Simulation summary

HgZn₄S₃Te₂ in #44 by TASK → calculated minimum direct band gap 1.488 eV
WMoRu2 in P4/mmm by PBEsol → bulk resistivity at room temperature 13.5 μΩ-cm
zinc-blende SiGe in F-43m, +1% uniaxial strain along [110] by r2SCAN → calculated bandgap energy 0.68 eV; vs lab value: Si0.5Ge0.5 (alloy, amorphous): optical gap = 1.45 eV (film, hydrogenated a-Si,Ge:H, about 50 at.% Ge, glow discharge, Tauc plot)
Cd₂SiGePAs₃ in #1 by WC → calculated bandgap energy 0.36 eV
InAlN₂ in #156 by PBEsol (remark: without LO-TO splitting) → highest phonon wavenumber at q = 0 (without LO–TO splitting) 707 1/cm
BaMgAl3 in I-4m2 by PBEsol → second-order elastic constant C33 88.08 GPa, second-order elastic constant C44 46.34 GPa, VRH Poisson's ratio 0.204, speed of sound (longitudinal, polycrystalline) 5.402 km/s, polycrystalline shear wave velocity 3.292 km/s, Debye temperature (elastic) 373.1 K
W₃Fe in #65 by PBEsol → formation energy from the elements 0.09 eV/atom
ScZrZn₂ in #38 by BEEF-vdW → calculated bandgap energy 0.00 eV